Computed values

PBE+D3(BJ) run on As3P (No. 8) finished: mean nearest-neighbour (NN) distance of phosphorus for a coordination number of 3 = 2.391 Å, mean nearest-neighbour (NN) distance of arsenic for a coordination number of 3 = 2.461 Å